Computed values

amorphous SiO2 with 2.1 OSiMe3 and 2.1 OH per nm², reacted MoF6 (split into CH3F5Mo (with CH3 from the slab, with no bond to the surface) and F (on Si)), coverage 0.69 per nm²
functional: r2SCAN on r2SCAN+rVV10 geometries
remark: one small patch, and a learned potential made the glass; the surface is metastable, as it has a lower form; other products may be lower
shift of the vacuum level by the adsorbate (relative to the adsorbate-free surface): 0.41 eV

hydroxylated monoclinic HfO2(-111) surface (2.3 terminal OH/nm², 2.3 bridging OH/nm²), intact adsorbed SiH3(NiPr2), coverage 0.76 per nm²
functional: r2SCAN on r2SCAN+rVV10 geometries
shift of the vacuum level by the adsorbate (relative to the adsorbate-free surface): -0.29 eV

hydroxylated α-Al2O3(0001), with 15.3 bridging OH per nm², intact adsorbed GeCl2, coverage 0.73 per nm²
functional: r2SCAN on r2SCAN+rVV10 geometries
shift of the vacuum level by the adsorbate (relative to the adsorbate-free surface): 1.15 eV

pristine p(2×2)-reconstructed Si(100) with buckled dimers, intact adsorbed SiMe2Cl2, coverage 0.85 per nm²
functional: r2SCAN on r2SCAN+rVV10 geometries
remark: at best metastable, as a reacted form is lower
shift of the vacuum level by the adsorbate (relative to the adsorbate-free surface): -0.76 eV

Si3N4(0001) (β phase, NH2: 6.0 nm⁻², NH: 6.0 nm⁻²), adsorbed product of the step N-H* + SiPh(OMe)3 → N-SiPh(OMe)2* + MeOH, coverage 0.67 per nm²
functional: r2SCAN on r2SCAN+rVV10 geometries
remark: the product may have lower forms
shift of the vacuum level by the adsorbate (relative to the adsorbate-free surface): 0.16 eV